Simulation summary

C<sub>4</sub>H<sub>14</sub>F<sub>2</sub>CoN<sub>2</sub>O<sub>6</sub> [P2<sub>1</sub>/c, monoclinic] / PBEsol+SOC / maximum local spin moment 2.635 Bohr magnetons / max. abs. orbital moment on a single atom 0.221 Bohr magnetons
ScYAsSb [R3m, rhombohedral] / HSE06 / frequency of the lowest Γ-point optical mode (negative values denote imaginary frequencies) 131.1 cm^-1
KAuSe [Cmcm, orthorhombic] / HSE06 / computed E<sub>gap</sub> 2.79 eV
CeAuGe [P6<sub>3</sub>mc, hexagonal], -2.4% biaxial strain parallel to (11-20) / mBEEF / magnetization M 0.34 μB per atom
Ta<sub>2</sub>Pt<sub>3</sub> [Cmcm, orthorhombic] / SOGGA / computed E<sub>gap</sub> 0.00 eV
NiGeO<sub>3</sub> [R-3, rhombohedral], R-3 ordered phase, 62% dissimilar pairs / PET-OMat-S (machine-learned potential) (remark: not the ground state) / elastic Debye temperature θ<sub>D</sub> 473.3 K
SnPdTe<sub>3</sub>Se [P3m1, trigonal] / PET-OMAD-S (machine-learned potential) / volume 25.3 A^3/atom
V3Co2 [C2/c], on the lattice of Mn3Co2 / BEEF-vdW / computed E<sub>gap</sub> 0.00 eV
Y2As [P4/nmm] / HSE06 / bulk modulus K 72 GPa
Sc4TeSe5 [C2], +3.6% uniaxial strain along [100] / PET-OMat-S (machine-learned potential) / volume 25.9 A^3/atom
MnRhGa [Pnma, orthorhombic] / PBEsol (remark: not the ground state) / bulk modulus K 150 GPa
magnesium tantalate [C2/m, monoclinic] / PBEsol / median energy of optical excitations 8.227 eV
RuGe<sub>4</sub> [P3<sub>1</sub>21, trigonal] / PET-OMat-S (machine-learned potential) / frequency of the lowest Γ-point optical mode (negative values denote imaginary frequencies) 76.34 cm^-1
BaYCo<sub>4</sub>P<sub>4</sub> [P4/mmm, tetragonal], under 3 GPa pressure / HSE06 / bulk modulus K 139 GPa
CdSnO<sub>2</sub> [Pmm2, orthorhombic], under 4 GPa pressure / HISS / computed E<sub>gap</sub> 1.19 eV
In<sub>4</sub>AlAs<sub>2</sub>Sb<sub>3</sub> [Imm2, orthorhombic] / B1WC / computed smallest direct gap 0.428 eV
Fe<sub>5</sub>PdPt<sub>6</sub> [Immm, orthorhombic] / PBEsol / computed E<sub>gap</sub> 0.00 eV
Ca<sub>3</sub>Ni<sub>8</sub>Ga [R3m, rhombohedral], under 5 GPa pressure / PET-OMat-S (machine-learned potential) / volume 13.9 A^3/atom
LaAu<sub>4</sub>Ga<sub>3</sub> [P4/mmm, tetragonal] / HSE06 / formation enthalpy -0.49 eV atom⁻¹
ZrAgPb [I4/mmm] / SCAN (remark: doubtful: it includes the strain energy of another functional's geometry) / formation enthalpy -0.19 eV atom⁻¹
In<sub>2</sub>CrO<sub>6</sub> [I-42m, tetragonal] / r2SCAN / effective mass of electrons 1.16 m₀
Pd<sub>8</sub>Se<sub>7</sub>S [P1, triclinic], under 4.5 GPa pressure / r2SCAN / volume 19.0 A^3/atom
MgCu<sub>2</sub>SiS<sub>2</sub>Se<sub>2</sub> [C2, monoclinic] / PET-MAD-S 1.6 (machine-learned potential) / Hill shear modulus 25.99 GPa / Young's modulus E in the Hill approximation 69.29 GPa / Voigt-Reuss-Hill Poisson ratio ν<sub>VRH</sub> 0.333 / aggregate compressional wave velocity V<sub>P</sub> 5.016 km s⁻¹ / polycrystalline transverse sound velocity 2.509 km s⁻¹ / elastic Debye temperature θ<sub>D</sub> 307.7 K
rock-salt ZnO [Fm-3m], -1.5% uniaxial strain along [111] / r2SCAN / E(ε) − E(0) 1.669 meV/atom / σ (uniaxial, tension positive) -3.647 GPa
ZrPb [I41/amd] / PBEsol / volumetric mass density 10.71 g/cm³ / average distance from each atom to its closest neighbor 3.045 Å / a 4.307 Å / c-axis lattice parameter 9.975 Å / average distance from the Zr site to its 12 nearest neighbors 3.212 Å
SiGe [P3m1] / HSE06 / volume 21.4 A^3/atom
TiCoPtAl [Pmma, orthorhombic], -0.75% strain applied along the [010] axis / r2SCAN / d<sub>max</sub> from Pt to its first coordination shell 2.892 Å / mean ε<sub>trans</sub> 0.297 %
LiMnAu<sub>2</sub> [Fm-3m, cubic] / PBEsol / volumetric mass density 12.58 g/cm³ / average distance from each atom to its closest neighbor 2.693 Å / a 6.220 Å / average distance from the Li site to its 8 nearest neighbors 2.693 Å
Hf<sub>3</sub>B<sub>2</sub>N [P-3m1, trigonal], -2.4% strain applied along the [0001] axis / HSE06 / computed E<sub>gap</sub> 0.00 eV
metallic lead [Im-3m, cubic], -0.5% strain applied along the [001] axis / LDA / electronic density of states near the Fermi level (within about 0.2 eV) 0.561 states/eV per atom / average v<sub>F</sub> 13.76 10⁵ m/s / E(ε) − E(0) -0.215 meV/atom / σ (uniaxial, tension positive) 0.308 GPa
ZrP<sub>2</sub>O<sub>6</sub>F<sub>2</sub> [P-3m1, trigonal] / HSE06+D3(BJ) / effective mass of electrons 1.05 m₀
ZrTiAg<sub>8</sub> [C2/m, monoclinic] / PBEsol / elastic Debye temperature θ<sub>D</sub> 260.8 K